hydroxylated (101) face of α-cristobalite SiO$_2$ with 4.9 OH nm⁻² present as single silanols, band of the bend of OH bonded to Si (the 3rd highest in wavenumber of 3 such; one mode per cell) at the reacting site after the step O-H* + SiMe2(NMe2)2 → O-SiMe(NMe2)2* + CH4, cell covering 1.6 square nanometres by rev-vdW-DF2 (remark: not checked against measurements; the product may have lower forms; less sure, as it couples to atoms that were held) → per-cell infrared absorption intensity for light polarized normal to the surface 30 km/mol
otherwise clean GaN(10-10), band of the antisymmetric Ga-N stretch of NH bonded to three Ga (mixed with the skeletal bend at NH bonded to three Ga; one mode per cell) at the reacting site before the step H* + H* → H2(g) (at two bonded surface atoms (Ga-H and N-H)), 1.3 nm² cell by r2SCAN+rVV10 (remark: not checked against measurements; less sure, as it couples to atoms that were held) → per-cell infrared absorption intensity for light polarized normal to the surface 0.0 km/mol
adsorbate-free monoclinic HfO$_2$(-111), band of the rock of CH3 bonded to Si (mixed with the antisymmetric Si-C stretch of CH3 bonded to Si; the 2nd highest in wavenumber of 3 such; 2 modes per cell) at the reacting site after the step SiMe3(NMe2) → SiMe3* + NMe2*, cell covering 1.3 square nanometres by rev-vdW-DF2 (remark: not checked against measurements; the product may have lower forms) → per-cell infrared absorption intensity for light polarized normal to the surface 0.7 km/mol
amorphous Ta2O5 with 4.7 OH per nm², band of the bend of OH bonded to two Ta (the lower in wavenumber of 2 such; one mode per cell), 1.3 nm² cell by DFT (PBEsol) (remark: not checked against measurements; one small patch, and a learned potential made the glass) → per-cell infrared absorption intensity for light polarized normal to the surface 34 km/mol